Formula	Space group	System	Method	Result
tetragonal Sr-Rh-Zn-Sn compound Sr2Rh4ZnSn3	P-4m2, tetragonal	neutral tin vacancy (V_Sn) (4-fold site), cell size N_atoms = 30	WC	DOS near E_F (about ±0.4 eV) 0.465 states/eV per atom
tetragonal Ti-Pd compound TiPd2	I4/mmm, tetragonal	cadmium substituting for titanium (Cd_Ti), 20% Cd doping	GGA-PBEsol	DOS near E_F (about ±0.4 eV) 0.657 states/eV per atom
NbIr	P4/mmm	Ta substituting for Nb, 1 in 16	AM05	DOS near E_F (about ±0.4 eV) 0.833 states/eV per atom
orthorhombic Rh-Cu-Al compound Rh3CuAl4	Pmmm, orthorhombic	-	BEEF-vdW	DOS near E_F (about ±0.4 eV) 0.377 states/eV per atom
orthorhombic ordered BaGa3Si0.5Ge0.5	Amm2, orthorhombic	-	r²SCAN	DOS near E_F (about ±0.4 eV) 0.218 states/eV per atom
trigonal La-Cu-In compound LaCuIn	P31m, trigonal	tin substituting for indium (Sn_In), 1 out of 9	BLYP	DOS near E_F (about ±0.4 eV) 0.676 states/eV per atom
trigonal C3Hf7N5Zr	P3m1, trigonal	oxygen substituting for nitrogen (O_N) (site 1 of 5), 5% O doping	r²SCAN	DOS near E_F (about ±0.4 eV) 0.242 states/eV per atom
hexagonal ScFeSi (scandium iron silicide)	P-62m, hexagonal	-	WC	DOS near E_F (about ±0.4 eV) 0.747 states/eV per atom; spin polarization near the Fermi level -8.98 %; maximum atom-resolved spin moment 0.319 μB